Simulation summary

trigonal CoAl11 [P-3m1], gallium dopant on a cobalt site (Ga_Co), 1 in 4 by HSE06 hybrid DFT (remark: doubtful) -> net spin magnetization integrated over the cell 3.384 Bohr magnetons
trigonal MgAcReO6(11-20) slab [P312], 7.9 Å film by r2SCAN meta-GGA -> VBM depth below vacuum 6.59 eV
Ga4AlP3As2 [R3m], (11-20) surface, 7.8 Å film by MACE-MPA-0 (machine-learned potential) -> γ_surf 0.66 J m⁻²
monoclinic BaZrGeO5 [C2/c], bismuth dopant on a germanium site (Bi_Ge), 1 in 4 by rev-vdW-DF2 -> net spin magnetization integrated over the cell 0.999 Bohr magnetons, largest single-site spin moment (m_max) 0.194 Bohr magnetons